formula & symmetry & case & functional & remark & result \\
\hline
RbLiCuAs & P21/m & +2% biaxial strain in the (001) plane & GLLB-SC & - & hole effective mass mh* harmonically averaged over directions 1.269 mₑ \\
orthorhombic Bi₂TeO₆ & Aea2 & -1.5% (001) biaxial strain & PBEsol & - & hole effective mass mh* harmonically averaged over directions 2.554 mₑ; total energy per atom referenced to zero strain 4.605 meV atom⁻¹; mean in-plane stress (negative in compression) -3.363 GPa \\
CsAlS2 & C2/c & - & SCAN & - & hole effective mass mh* harmonically averaged over directions 1.901 mₑ \\
HgO & P3221 & -0.75% biaxial strain in the (10-10) plane & r2SCAN+D4 & doubtful & hole effective mass mh* harmonically averaged over directions 1.725 mₑ \\
thortveitite-type Zn₂V₂O₇ & - & +1.8% shear deformation between [010] and [100] & GLLB-SC & - & hole effective mass mh* harmonically averaged over directions 2.159 mₑ \\
monoclinic TeO₂ & C2/c & - & rev-vdW-DF2 & - & hole effective mass mh* harmonically averaged over directions 1.046 mₑ \\
triclinic C₂₂H₈S₆ & P1̄ & P = 0.5 GPa & r2SCAN+D3(BJ) & - & hole effective mass mh* harmonically averaged over directions 4.013 mₑ \\
triclinic C₄Br₄S₃ & P1̄ & in the C₄Cl₄S₃ lattice & r2SCAN+D3(BJ) & doubtful & hole effective mass mh* harmonically averaged over directions 2.622 mₑ \\
MgCd2Zn3Te6 & P3m1 & - & HLE16 & - & hole effective mass mh* harmonically averaged over directions 0.460 mₑ \\
rhombohedral C₃H₁₂GaN & R3m & P = 8 GPa & HSE06+D3 & doubtful & hole effective mass mh* harmonically averaged over directions 1.190 mₑ \\
tetragonal Ba₄CdO₅ & I4/m & in the Ba₄SrO₅ lattice & SCAN+rVV10 & doubtful & hole effective mass mh* harmonically averaged over directions 1.108 mₑ \\
trigonal ordered In₀.₂₅Al₀.₇₅As₀.₅P₀.₅ & P3m1 & - & OFR2 & - & hole effective mass mh* harmonically averaged over directions 0.332 mₑ \\